Computed values

Calculations on 3R-CaSi2 (space group R-3m) with r2SCAN+rVV10, from the optical spectrum yield a plasma energy of the free electrons of 2.15 eV.
Calculations on tetragonal MoZnAl2 (space group I4/mmm, #139) with linear response in r2SCAN yield an electron-phonon coupling λ of 0.44.
Calculations on orthorhombic CsIO2F2 (space group Pca21, #29) with r2SCAN+rVV10 yield a largest coupling of a longitudinal thickness vibration of 15.3 %, a largest longitudinal piezoelectric strain coefficient of 20.6 pC/N, a largest longitudinal piezoelectric stress coefficient of 0.58 C/m², a largest transverse coefficient e31,f of a clamped film of 0.24 C/m², a largest longitudinal piezoelectric voltage coefficient of 351.6 mV m/N and a largest harvesting figure e31,f²/ε of 1.1 GPa.
With r²SCAN, we obtain for rhombohedral Ge3As2Te3 (space group R3m, #160) a magnetic moment of 0.00 μB per atom.
With rev-vdW-DF2, we obtain for MgIn2Se4 (space group R-3m) a density of 4.89 g/cm³ and an energy above competing phases of -11 meV/atom.
Calculations on BaSrZnN2 (space group P4/mmm) (carriers: both) with HSE06 with spin-orbit coupling where it matters, averaged at 300 K yield a mean hole mass in HSE06 of 1.00 mₑ.
Calculations on orthorhombic Y7Ir2Se2 (space group Imm2, #44) with r2SCAN+rVV10 yield a formation energy of -1.16 eV per atom.
With HSE, we obtain for alpha-MgCl2 a calculated least direct gap of 6.89 eV. Measurements on MgCl2 (R-3m) find a band gap of 9.2 eV.
With r²SCAN, we obtain for cubic LiReGa2 (space group Fm-3m, #225) a formation energy of 0.04 eV per atom.
Calculations on cubic W3Pt (space group Pm-3n, #223) with r²SCAN yield a formation energy of 0.03 eV per atom.
With r²SCAN, we obtain for rhombohedral Sc2ON (space group R-3m, #166) a volume of 11.2 Å³ per atom.
With DD-r2SCANH with spin-orbit coupling, we obtain for trigonal InSnSbO6 (space group P312, #149) an excess of the least direct gap over the band gap by DD-r2SCANH of 0.09 eV.
With r2SCAN+rVV10, we obtain for ThNI (space group P4/nmm) a density of 7.92 g/cm³, an energy above competing phases of -370 meV/atom and a cohesive energy of 6.26 eV/atom.
Calculations on orthorhombic ordered NaI0.6Br0.4 (space group Immm, #71) with HSE yield a calculated least direct gap of 4.53 eV.
Calculations on orthorhombic NaLaCdO3 (space group Imm2, #44) with r²SCAN yield a density of 6.11 g/cm³ and a cohesive energy of 4.75 eV/atom.
With rev-vdW-DF2, we obtain for PbZrTe (space group P4/nmm) a density of 9.18 g/cm³, an energy above competing phases of 135 meV/atom and a states at Fermi level of 0.31 per eV per atom.
With r²SCAN, we obtain for Na5CuPoO2 (space group P4/mmm) a magnetic moment of 0.00 μB per atom.
With r²SCAN, we obtain for hexagonal La5Y (space group P63/mmc, #194) a volume of 36.2 Å³ per atom.
Calculations on monoclinic LiZn2BO4 (space group Pc, #7) with r²SCAN yield a volume of 9.3 Å³ per atom.
With r²SCAN, we obtain for antiperovskite Fe3CuN an energy above competing phases of 67 meV/atom and a states at Fermi level of 0.63 per eV per atom.
Calculations on orthorhombic CaMgGa (space group Pnma, #62) with r²SCAN yield a formation energy of -0.39 eV per atom.
Calculations on trigonal KC3 (space group P-3m1, #164) with r²SCAN yield a formation energy of -0.04 eV per atom.
Calculations on KRhTe2 (space group R-3m) with HSE yield a calculated band gap of 1.01 eV.
With DD-r2SCANH with spin-orbit coupling, we obtain for monoclinic PbTa2V2O11 (space group Cm, #8) an excess of the least direct gap over the band gap by DD-r2SCANH of 0.05 eV.